Relaxed structures from a DFT study of the reaction O-H* + SiMe(OMe)3 + H2O → O-SiMe(OMe)2* + MeOH + H2O (first ligand exchange) on α-cristobalite SiO2(101) with 4.9 single silanols per nm²

They can include metastable forms, forms that only their symmetry keeps from distorting, and reference structures, such as a clean host or a free molecule. Many lattices were held, and may come from another functional. Learned potentials proposed many of the starting structures, and made any amorphous part.

A slab (3 C, 24 H, 66 O and 33 Si atoms), relaxed in r2SCAN+rVV10 with the first 40 atoms held:
126
Lattice="12.8567 0 0 -2.0524 12.6918 0 0 0 27.5" pbc="T T F"
H 7.08 2.814 6
H 3.353 5.987 6
H -0.375 9.16 6
H 8.755 12.333 6
H 1.73 0.184 6.474
H 10.859 3.357 6.474
H 7.132 6.53 6.474
H 3.405 9.703 6.474
O 5.86 1.102 7.332
O 2.133 4.275 7.332
O 11.262 7.448 7.332
O 7.535 10.621 7.332
Si 6.589 2.542 7.355
Si 2.862 5.715 7.355
Si -0.866 8.888 7.355
Si 8.264 12.061 7.355
Si 2.254 0.295 7.843
O 9.267 0.518 7.773
Si 11.383 3.467 7.843
O 5.539 3.691 7.773
Si 7.656 6.64 7.843
O 1.812 6.864 7.773
Si 3.929 9.813 7.843
O 10.941 10.037 7.773
O 0 2.816 7.898
O 9.129 5.989 7.898
O 5.402 9.162 7.898
O 1.675 12.335 7.898
Si 5.232 0.017 8.345
O 2.383 1.84 8.29
Si 1.505 3.19 8.345
O 11.512 5.013 8.29
Si 10.634 6.363 8.345
O 7.785 8.186 8.29
Si 6.907 9.536 8.345
O 4.058 11.358 8.29
O 7.806 2.577 8.414
O 4.078 5.75 8.414
O 0.351 8.923 8.414
O 9.481 12.096 8.414
Si 10.772 11.237 8.847
Si 9.11 1.721 8.852
O 10.409 2.679 8.863
Si 5.378 4.891 8.852
O 6.68 5.847 8.866
Si 1.652 8.066 8.855
O 2.954 9.022 8.867
O -0.772 12.183 8.87
O 5.246 0.622 9.848
O 1.537 3.843 9.815
O 10.685 7.013 9.818
O 6.917 10.174 9.827
O 5.187 4.294 10.342
O 10.488 10.663 10.329
O 8.955 1.153 10.355
O 1.469 7.497 10.36
O 0.17 2.111 11.231
O 9.222 5.329 11.189
Si 4.624 0.383 11.32
Si 0.897 3.559 11.261
Si 10.009 6.743 11.25
O 5.478 8.527 11.272
Si 6.275 9.94 11.287
O 1.762 11.667 11.308
O -0.161 4.732 11.607
O 8.983 7.937 11.59
O 3.617 1.598 11.675
O 5.282 11.153 11.652
Si 11.039 10.816 11.838
Si 9.45 1.376 11.883
Si 5.688 4.515 11.868
Si 1.94 7.677 11.9
O -0.351 10.145 11.899
O 10.922 0.765 12.137
O 7.166 3.906 12.097
O 3.417 7.083 12.146
O 5.806 6.086 12.212
O 9.57 2.946 12.257
Si 8.706 4.304 12.34
O 2.018 9.236 12.335
Si 1.135 10.588 12.333
O -1.644 12.367 12.262
O 5.784 0.373 12.445
Si 12.482 1.086 12.374
O 2.07 3.626 12.366
O 11.162 6.74 12.387
Si 4.97 7.456 12.381
O 7.461 9.934 12.387
Si -0.38 5.866 12.744
Si 8.758 9.048 12.75
O 8.392 0.624 12.833
Si 3.374 2.759 12.784
O 4.66 3.742 12.849
O 0.895 6.861 12.835
O 10.043 10.03 12.845
Si 5.103 12.274 12.82
O -0.11 1.77 13.832
O 8.908 5.029 13.793
O 1.088 11.236 13.811
O 5.18 8.064 13.873
H 0.82 1.796 14.114
H 6.091 8.248 14.142
O 2.965 2.14 14.223
H 9.806 4.976 14.151
O -0.722 5.153 14.171
H 8.662 7.368 14.22
O 8.42 8.302 14.158
H -0.384 4.258 14.301
O 5.067 11.644 14.299
H 3.51 1.427 14.627
H 4.377 11.022 14.589
H 2.01 8.498 15.075
Si 1.65 11.339 15.323
O 4.306 0.168 15.434
O 2.923 10.328 15.54
H 3.673 8.423 15.676
C 2.717 8.927 15.793
H 6.181 0.165 16.325
H 5.273 1.696 16.388
H -0.132 10.024 16.388
H -0.52 11.743 16.359
C 5.195 0.611 16.468
C 0.288 11.025 16.519
H 2.334 8.782 16.808
H 4.804 0.353 17.457
H 0.625 11.117 17.555

A slab (3 C, 24 H, 66 O and 33 Si atoms), relaxed in r2SCAN+rVV10 with the first 40 atoms held:
126
Lattice="12.8567 0 0 -2.0524 12.6918 0 0 0 27.5" pbc="T T F"
H 7.08 2.814 6
H 3.353 5.987 6
H -0.375 9.16 6
H 8.755 12.333 6
H 1.73 0.184 6.474
H 10.859 3.357 6.474
H 7.132 6.53 6.474
H 3.405 9.703 6.474
O 5.86 1.102 7.332
O 2.133 4.275 7.332
O 11.262 7.448 7.332
O 7.535 10.621 7.332
Si 6.589 2.542 7.355
Si 2.862 5.715 7.355
Si -0.866 8.888 7.355
Si 8.264 12.061 7.355
Si 2.254 0.295 7.843
O 9.267 0.518 7.773
Si 11.383 3.467 7.843
O 5.539 3.691 7.773
Si 7.656 6.64 7.843
O 1.812 6.864 7.773
Si 3.929 9.813 7.843
O 10.941 10.037 7.773
O 0 2.816 7.898
O 9.129 5.989 7.898
O 5.402 9.162 7.898
O 1.675 12.335 7.898
Si 5.232 0.017 8.345
O 2.383 1.84 8.29
Si 1.505 3.19 8.345
O 11.512 5.013 8.29
Si 10.634 6.363 8.345
O 7.785 8.186 8.29
Si 6.907 9.536 8.345
O 4.058 11.358 8.29
O 7.806 2.577 8.414
O 4.078 5.75 8.414
O 0.351 8.923 8.414
O 9.481 12.096 8.414
Si 9.109 1.721 8.847
Si 5.379 4.891 8.849
Si 10.773 11.236 8.849
O 10.408 2.679 8.864
O 6.679 5.85 8.865
Si 1.651 8.067 8.86
O 2.956 9.02 8.865
O -0.773 12.185 8.869
O 5.243 0.641 9.833
O 1.551 3.827 9.827
O 10.678 7.011 9.82
O 6.903 10.176 9.83
O 8.943 1.143 10.346
O 5.206 4.282 10.336
O 10.495 10.656 10.328
O 1.473 7.513 10.371
O 0.152 2.115 11.232
O 9.212 5.339 11.207
Si 4.615 0.39 11.298
Si 0.905 3.548 11.274
Si 10.01 6.747 11.257
O 5.498 8.528 11.304
Si 6.289 9.939 11.302
O 1.819 11.647 11.31
O -0.138 4.736 11.613
O 8.989 7.943 11.608
O 3.592 1.589 11.652
O 5.291 11.147 11.696
Si 11.076 10.813 11.829
Si 9.466 1.375 11.861
Si 5.7 4.502 11.862
Si 1.948 7.691 11.914
O -0.312 10.159 11.87
O 10.925 0.739 12.106
O 7.175 3.89 12.121
O 3.425 7.078 12.139
O 9.592 2.943 12.227
O 5.816 6.072 12.204
O -1.625 12.368 12.24
Si 8.718 4.294 12.347
O 5.812 0.459 12.388
Si 12.482 1.069 12.362
O 2.057 3.577 12.41
O 11.169 6.736 12.387
Si 4.976 7.439 12.392
O 2.041 9.24 12.368
O 7.487 9.96 12.388
Si 1.16 10.603 12.374
Si -0.368 5.87 12.746
O 8.411 0.637 12.834
Si 3.385 2.73 12.788
O 4.663 3.728 12.831
O 0.905 6.862 12.841
Si 8.782 9.069 12.755
O 10.079 10.03 12.842
Si 5.093 12.325 12.782
O -0.145 1.739 13.831
O 8.936 4.973 13.818
O 1.033 11.291 13.818
O 5.187 8.014 13.897
H 9.85 4.951 14.14
H 0.748 1.645 14.195
O 3.078 2.089 14.243
O -0.732 5.156 14.168
H 6.102 8.172 14.169
O 8.419 8.348 14.172
H -0.348 4.285 14.328
H 8.747 7.45 14.301
O 4.897 11.723 14.268
H 6.686 2.148 14.483
H 1.692 11.206 14.54
H 3.729 1.482 14.64
H 3.662 9.24 15.19
C 6.14 2.072 15.429
O 5.378 0.854 15.485
H 5.441 2.905 15.493
Si 4.079 12.093 15.629
O 2.81 11.064 15.785
H 2.018 9.177 15.874
C 2.999 9.647 15.957
H 6.845 2.13 16.264
H 6.088 12.679 16.913
H 3.408 9.442 16.951
H 5.657 10.99 17.132
C 5.243 11.999 17.05
H 4.751 12.246 17.994

A slab (3 C, 24 H, 66 O and 33 Si atoms), relaxed in r2SCAN+rVV10 with the first 40 atoms held:
126
Lattice="12.8567 0 0 -2.0524 12.6918 0 0 0 27.5" pbc="T T F"
H 7.08 2.814 6
H 3.353 5.987 6
H -0.375 9.16 6
H 8.755 12.333 6
H 1.73 0.184 6.474
H 10.859 3.357 6.474
H 7.132 6.53 6.474
H 3.405 9.703 6.474
O 5.86 1.102 7.332
O 2.133 4.275 7.332
O 11.262 7.448 7.332
O 7.535 10.621 7.332
Si 6.589 2.542 7.355
Si 2.862 5.715 7.355
Si -0.866 8.888 7.355
Si 8.264 12.061 7.355
Si 2.254 0.295 7.843
O 9.267 0.518 7.773
Si 11.383 3.467 7.843
O 5.539 3.691 7.773
Si 7.656 6.64 7.843
O 1.812 6.864 7.773
Si 3.929 9.813 7.843
O 10.941 10.037 7.773
O 0 2.816 7.898
O 9.129 5.989 7.898
O 5.402 9.162 7.898
O 1.675 12.335 7.898
Si 5.232 0.017 8.345
O 2.383 1.84 8.29
Si 1.505 3.19 8.345
O 11.512 5.013 8.29
Si 10.634 6.363 8.345
O 7.785 8.186 8.29
Si 6.907 9.536 8.345
O 4.058 11.358 8.29
O 7.806 2.577 8.414
O 4.078 5.75 8.414
O 0.351 8.923 8.414
O 9.481 12.096 8.414
Si 9.107 1.722 8.849
O 10.409 2.678 8.864
Si 5.377 4.888 8.853
O 6.679 5.847 8.866
Si 1.652 8.069 8.862
O 2.958 9.019 8.865
Si 10.775 11.238 8.851
O -0.773 12.188 8.868
O 5.28 0.64 9.83
O 1.534 3.831 9.825
O 10.668 7.008 9.821
O 6.911 10.16 9.834
O 8.928 1.154 10.349
O 5.178 4.28 10.338
O 10.52 10.673 10.342
O 1.462 7.546 10.384
O 0.087 2.148 11.228
O 9.164 5.356 11.2
Si 9.976 6.758 11.25
O 1.759 11.647 11.212
Si 4.595 0.372 11.261
Si 0.869 3.568 11.266
O 5.46 8.527 11.3
Si 6.256 9.939 11.291
O 3.56 1.579 11.559
O -0.15 4.775 11.603
O 8.967 7.971 11.582
O 5.266 11.17 11.623
Si 9.404 1.394 11.878
Si 5.642 4.491 11.877
Si 1.907 7.732 11.935
Si 11.037 10.857 11.864
O -0.347 10.222 11.999
O 10.865 0.766 12.145
O 7.127 3.907 12.129
O 9.534 2.963 12.242
O 5.735 6.062 12.221
O 3.377 7.119 12.184
O -1.682 12.417 12.269
O 5.731 0.398 12.416
Si 12.418 1.118 12.374
O 2.029 3.57 12.394
Si 8.667 4.32 12.351
O 11.124 6.746 12.39
Si 4.937 7.453 12.404
O 1.999 9.283 12.398
O 7.432 9.955 12.403
Si 1.16 10.668 12.367
Si 3.341 2.678 12.731
Si -0.404 5.894 12.748
Si 8.743 9.076 12.747
O 8.331 0.65 12.824
O 4.608 3.682 12.83
O 10.017 10.068 12.845
Si 5.047 12.295 12.768
O 0.85 6.91 12.85
O -0.202 1.817 13.831
O 8.89 5.029 13.806
O 1.22 11.496 13.761
O 5.183 8.036 13.899
H 3.163 0.928 14.096
O 3.022 1.89 14.123
H 9.795 4.982 14.149
H 0.706 1.775 14.168
O -0.753 5.161 14.162
H 8.694 7.407 14.242
H 6.103 8.19 14.156
O 8.404 8.325 14.154
O 4.913 11.582 14.199
H -0.42 4.263 14.286
H 1.808 11.201 14.505
H 3.41 8.858 15.174
H 6.79 10.247 15.411
H 5.143 1.107 15.615
O 2.858 10.809 15.702
Si 4.285 11.65 15.704
H 1.76 9.081 15.819
C 2.804 9.386 15.913
H 6.839 1.319 16.065
C 5.96 0.682 16.205
H 5.994 9.007 16.417
C 6.371 10.035 16.399
O 5.327 10.946 16.725
H 3.16 9.149 16.918
H 7.158 10.136 17.148
H 5.673 0.727 17.259

A slab (3 C, 24 H, 66 O and 33 Si atoms), relaxed in r2SCAN+rVV10 with the first 40 atoms held:
126
Lattice="12.8567 0 0 -2.0524 12.6918 0 0 0 27.5" pbc="T T F"
H 7.08 2.814 6
H 3.353 5.987 6
H -0.375 9.16 6
H 8.755 12.333 6
H 1.73 0.184 6.474
H 10.859 3.357 6.474
H 7.132 6.53 6.474
H 3.405 9.703 6.474
O 5.86 1.102 7.332
O 2.133 4.275 7.332
O 11.262 7.448 7.332
O 7.535 10.621 7.332
Si 6.589 2.542 7.355
Si 2.862 5.715 7.355
Si -0.866 8.888 7.355
Si 8.264 12.061 7.355
Si 2.254 0.294 7.843
O 9.266 0.518 7.774
Si 11.383 3.467 7.843
O 5.539 3.691 7.774
Si 7.656 6.64 7.843
O 1.812 6.864 7.774
Si 3.929 9.813 7.843
O 10.942 10.037 7.774
O 0 2.816 7.898
O 9.129 5.989 7.898
O 5.402 9.162 7.898
O 1.675 12.335 7.898
Si 5.232 0.017 8.345
O 2.383 1.84 8.29
Si 1.505 3.19 8.345
O 11.512 5.013 8.29
Si 10.634 6.363 8.345
O 7.785 8.186 8.29
Si 6.907 9.536 8.345
O 4.058 11.358 8.29
O 7.806 2.577 8.414
O 4.078 5.75 8.414
O 0.351 8.923 8.414
O 9.48 12.096 8.414
Si 10.772 11.238 8.847
Si 9.11 1.72 8.852
O 10.409 2.679 8.864
Si 5.378 4.891 8.852
O 6.68 5.848 8.866
Si 1.652 8.066 8.854
O 2.954 9.022 8.868
O -0.772 12.184 8.87
O 5.248 0.622 9.847
O 1.536 3.843 9.816
O 10.683 7.014 9.819
O 6.917 10.177 9.826
O 5.187 4.294 10.342
O 10.493 10.661 10.328
O 8.956 1.149 10.353
O 1.467 7.498 10.359
O 0.168 2.115 11.236
O 9.223 5.332 11.197
Si 4.627 0.384 11.32
Si 0.898 3.561 11.263
Si 10.01 6.745 11.253
O 5.487 8.525 11.272
Si 6.278 9.941 11.288
O 1.765 11.668 11.308
O -0.157 4.736 11.613
O 8.986 7.94 11.598
O 3.618 1.597 11.676
O 5.281 11.15 11.657
Si 11.046 10.818 11.837
Si 9.453 1.373 11.881
Si 5.691 4.512 11.867
Si 1.944 7.678 11.896
O -0.345 10.145 11.905
O 10.925 0.759 12.136
O 7.168 3.901 12.094
O 3.422 7.08 12.134
O 5.81 6.082 12.214
O 9.575 2.943 12.25
Si 8.708 4.299 12.341
O 2.027 9.236 12.332
Si 1.143 10.588 12.335
O -1.635 12.369 12.255
O 5.786 0.374 12.446
Si 12.484 1.084 12.374
O 2.072 3.626 12.367
O 11.166 6.744 12.387
Si 4.973 7.453 12.378
O 7.465 9.941 12.386
Si -0.376 5.872 12.747
O 8.395 0.623 12.831
Si 3.376 2.758 12.785
O 4.662 3.741 12.849
O 0.901 6.864 12.836
Si 8.762 9.056 12.752
O 10.049 10.037 12.846
Si 5.105 12.275 12.822
O -0.11 1.757 13.837
O 8.908 5.012 13.799
O 1.108 11.234 13.814
O 5.173 8.061 13.871
H 0.821 1.786 14.117
H 6.082 8.255 14.142
O 2.967 2.141 14.224
H 9.806 4.957 14.158
O -0.72 5.169 14.178
H 8.677 7.392 14.243
O 8.423 8.321 14.166
H -0.351 4.291 14.332
O 5.069 11.653 14.303
H 3.506 1.426 14.633
H 4.377 11.037 14.602
H 2.178 8.448 15.085
Si 1.656 11.325 15.331
O 4.278 0.166 15.469
O 2.949 10.34 15.549
H 3.785 8.489 15.823
C 2.797 8.941 15.842
H 6.175 0.249 16.304
H -0.544 11.642 16.338
H -0.082 9.942 16.379
C 5.164 0.607 16.508
H 5.154 1.698 16.505
C 0.293 10.961 16.512
H 2.341 8.811 16.827
H 4.831 0.249 17.486
H 0.611 11.07 17.552

A slab (3 C, 24 H, 66 O and 33 Si atoms), relaxed in r2SCAN+rVV10 with the first 40 atoms held:
126
Lattice="12.8567 0 0 -2.0524 12.6918 0 0 0 27.5" pbc="T T F"
H 7.08 2.814 6
H 3.353 5.987 6
H -0.375 9.16 6
H 8.755 12.333 6
H 1.73 0.184 6.474
H 10.859 3.357 6.474
H 7.132 6.53 6.474
H 3.405 9.703 6.474
O 5.86 1.102 7.332
O 2.133 4.275 7.332
O 11.262 7.448 7.332
O 7.535 10.621 7.332
Si 6.589 2.542 7.355
Si 2.862 5.715 7.355
Si -0.866 8.888 7.355
Si 8.264 12.061 7.355
Si 2.254 0.294 7.843
O 9.266 0.518 7.774
Si 11.383 3.467 7.843
O 5.539 3.691 7.774
Si 7.656 6.64 7.843
O 1.812 6.864 7.774
Si 3.929 9.813 7.843
O 10.942 10.037 7.774
O 0 2.816 7.898
O 9.129 5.989 7.898
O 5.402 9.162 7.898
O 1.675 12.335 7.898
Si 5.232 0.017 8.345
O 2.383 1.84 8.29
Si 1.505 3.19 8.345
O 11.512 5.013 8.29
Si 10.634 6.363 8.345
O 7.785 8.186 8.29
Si 6.907 9.536 8.345
O 4.058 11.358 8.29
O 7.806 2.577 8.414
O 4.078 5.75 8.414
O 0.351 8.923 8.414
O 9.48 12.096 8.414
Si 5.38 4.893 8.85
Si 10.776 11.237 8.849
Si 9.108 1.721 8.851
O 10.409 2.678 8.865
O 6.68 5.851 8.865
Si 1.65 8.064 8.853
O 2.953 9.021 8.868
O -0.773 12.188 8.869
O 5.236 0.65 9.825
O 1.551 3.818 9.833
O 10.675 7.015 9.818
O 6.898 10.175 9.832
O 5.206 4.3 10.341
O 1.453 7.478 10.346
O 10.536 10.656 10.336
O 8.941 1.146 10.351
O 0.143 2.12 11.247
O 9.222 5.337 11.209
Si 4.611 0.43 11.293
Si 0.903 3.55 11.283
Si 10.01 6.751 11.258
O 5.486 8.538 11.314
Si 6.28 9.947 11.306
O 1.782 11.7 11.324
O 3.596 1.636 11.635
O -0.137 4.742 11.617
O 8.987 7.946 11.609
O 5.281 11.156 11.696
Si 11.085 10.822 11.849
Si 9.457 1.371 11.871
Si 5.704 4.53 11.865
Si 1.952 7.661 11.877
O -0.301 10.172 11.962
O 10.919 0.736 12.112
O 7.174 3.904 12.114
O 3.423 7.037 12.084
O 9.582 2.939 12.239
O 5.833 6.098 12.216
O 2.068 9.222 12.279
O -1.622 12.378 12.258
O 5.818 0.499 12.362
Si 12.472 1.075 12.374
O 2.043 3.576 12.433
Si 8.718 4.298 12.35
O 11.172 6.748 12.384
Si 4.955 7.445 12.392
O 7.481 9.963 12.391
Si 1.212 10.59 12.353
Si -0.368 5.881 12.747
O 8.408 0.624 12.844
Si 3.395 2.756 12.794
O 4.657 3.771 12.832
O 0.907 6.872 12.834
Si 8.777 9.071 12.757
O 10.071 10.042 12.842
Si 5.07 12.333 12.784
O -0.166 1.735 13.85
O 8.93 4.985 13.817
O 1.329 11.249 13.835
O 5.075 8.023 13.901
H 0.728 1.658 14.212
O 3.131 2.087 14.244
H 9.838 4.952 14.155
O -0.732 5.181 14.175
H 5.962 8.229 14.223
O 8.44 8.357 14.18
H 6.697 2.373 14.349
H 8.713 7.437 14.284
O 4.816 11.732 14.255
H -0.32 4.33 14.364
H 1.454 10.649 14.574
H 3.847 1.574 14.663
H 7.202 12.045 15.34
C 6.268 2.302 15.353
O 5.558 1.06 15.513
H 5.551 3.113 15.484
Si 4.312 12.329 15.697
H 7.062 2.385 16.097
H 3.285 10.129 16.094
H 2.129 11.455 16.408
C 6.934 12.092 16.4
C 3.168 11.133 16.513
O 5.638 12.649 16.584
H 6.987 11.084 16.825
H 9.703 0.038 16.918
H 3.381 11.077 17.584
